rSCAN gives a Mg2Pb3S3Se2(11-20) slab (R-3m) (film 6.0 angstroms in thickness) a VBM depth below vacuum of 4.77 eV. DFT-r2SCAN predicts that an In2AlPSb2(100) slab (I-4m2) (film 6.6 angstroms in thickness) has a computed bandgap of 0.34 eV. DFT-r2SCAN gives a neutral missing platinum atom (next to 6 Al, 2 Mo, 2 Nb and 2 Pt) in NbMoPt2Al4 (Pmm2) (relative to the pure elements, supercell of 32 atoms) a formation energy of 1.50 eV. PET-OMat-S (machine-learned potential) predicts that V4GeSiN2 (P-6m2) (remark: without LO-TO splitting) has a maximum zone-center phonon frequency (no LO-TO splitting) of 574 cm⁻¹. vdW-DF-cx gives chlorine substituting for tellurium (site 3 of 6) in a sheet of SnSb3Te6 (1 in every 12 substituted) (remark: doubtful) a WF of 4.76 eV. GAM gives a Ga2Al3As3Sb2(100) slab (I-4m2) (film 8.3 angstroms in thickness) a VBM depth below vacuum of 4.66 eV. DFT-HSE06 gives Ge4HfSnO8 (P2/m) a lattice parameter along the a axis of 7.356 angstrom, a length of lattice vector b of 3.121 angstrom and a cell length c of 9.030 angstrom. MEAM (force field) predicts that the (100) surface of CoPd2 (C2/m) (4.8 Å film) has an E_surf of 1.91 J/m2. DFT-r2SCAN gives CsCl-type MnPd (remark: not the ground state) a N(E) within ~0.4 eV of EF of 0.431 states/eV per atom, a degree of spin polarisation around EF of -32.65 % and a maximum local spin moment of 4.242 μ_B. Measurements on MnPd (CuAuI type, P4/mmm) find an ordered moment of 4.4 μB (for Mn, 298 K, neutron diffraction). r2SCAN+D3(BJ)-ATM predicts that a LuPd2Si(100) slab (Pnma) (film 10.7 angstroms in thickness) has a WF of 4.51 eV. r2SCAN+D3(BJ) predicts that an isolated sheet of LuInI6 (C2) (2 ML) has an energy of cleavage of 0.18 J/m2. PET-OMat-S (machine-learned potential) gives a Rb5AgAs2(11-20) slab (R-3m) (film 8.9 angstroms in thickness) an E_surf of 0.23 J/m2. OFR2 gives neutral interstitial carbon in filled skutterudite LaPt4Ge12 (relative to the pure elements, supercell of 34 atoms) (remark: doubtful: it includes the strain energy of another functional's geometry) a formation energy of 2.29 eV. optPBE-vdW gives an Y6N5F(010) slab (C2/m) (film 15.5 angstroms in thickness) (remark: doubtful: it includes the strain energy of another functional's geometry) an E_surf of 2.53 J/m2. PET-MAD-S 1.6 (machine-learned potential) predicts that palladium substituting for silver (site 1 of 3) in Ag5Cu2 (R-3m) (1 in every 20 substituted) has a ΔE_sub of -0.34 eV. DFT-PBEsol predicts that an Ag8Ge(100) slab (I4/mmm) (film 4.3 angstroms in thickness) has a WF of 4.26 eV. DFT-HSE06 predicts that a neutral iridium antisite on the tellurium site in IrAsTe (P2_13) (simulation box of 48 atoms) has a computed widest band gap in the vicinity of the Fermi level of 0.729 eV, a computed energy separation between the highest filled and lowest empty states of 0.627 eV, a net spin magnetization integrated over the cell of 1 μ_B and a maximum local spin moment of 0.672 μ_B. r2SCAN+SOC predicts that Sc2Pt9Zn (P4/mmm) has a N(E) within ~0.4 eV of EF of 0.655 states/eV per atom. DFT-HSE06 predicts that CoCu3Al (I4mm) has a computed bandgap of 0.00 eV. DFT-HSE06 gives a CrMnSb2O8(010) slab (Cmmm) (film 9.9 angstroms in thickness) (remark: not the ground state) a net magnetic moment μ of 0.58 μB/atom. DFT-r2SCAN predicts that a neutral Au-on-Cu antisite in AuCu2Zn (P4/mmm) (32-atom cell) has a mean radial shift ⟨Δr⟩ of the defect's first neighbours (negative if inward) of 0.059 angstrom and a largest atomic shift in the host crystal of 0.091 angstrom. TASK gives a Sr2HfTe4(010) slab (Pbam) (film 13.1 angstroms in thickness) a computed minimum direct energy gap of 1.686 eV. HISS gives a neutral missing tantalum atom (site 1 of 3) in HfTa5C6 (P4/mmm) (simulation box of 48 atoms) a N(E) within ~0.4 eV of EF of 0.216 states/eV per atom. DFT-HSE06 predicts that Ca3HfTi2Ir3Ga3 (Imm2) has a volume per atom of 16.9 A^3/atom.